a-SiO<sub>2</sub> with an OH site density of 4.1 sites/nm², bis(cyclopentadienyl)dihydridomolybdenum adsorbed on a full inhibitor layer of (dimethylamino)trimethylsilane (bound by SiMe3(NMe2) + H* → SiC3H9* + C2H7N; 2.8 per nm²), less one molecule per cell,, 1.45 nm² cell
functional: r2SCAN+rVV10
remark: not checked against measurements; one patch of a glass that a learned potential made; the slab has a lower form
molecular adsorption energy (negative if bound): -0.71 eV

amorphous Si<sub>3</sub>N<sub>4</sub> film surface with NH<sub>2</sub> and NH site densities of 4.3 and 4.3 nm⁻², respectively, HfCl4 adsorbed on a full inhibitor layer of acetylacetone (enol) (bound by Hacac + NH2* → C5H7O2* + NH3; 3.4 per nm²), 1.16 nm² cell
functional: ωB97M-V//r2SCAN+rVV10
remark: not checked against measurements; one patch of a glass that a learned potential made; the slab has a lower form
molecular adsorption energy (negative if bound): -1.43 eV